Calculated properties

HNMe2 adsorbed on 4H-SiC(000-1), with one H on each top C atom, associative (non-dissociative) adsorption at 1.02 nm⁻²; r²SCAN+rVV10; shortest nonbonded distance from adsorbate H to surface H: 2.14 Å
RuCp2 adsorbed on β-Si3N4(10-10) with 4.5 NH2 and 4.5 NH per nm², associative (non-dissociative) adsorption at 0.76 nm⁻²; r²SCAN+rVV10; shortest nonbonded distance from adsorbate H to surface H: 2.03 Å; largest change in Ru-C bond length on adsorption: 0.011 Å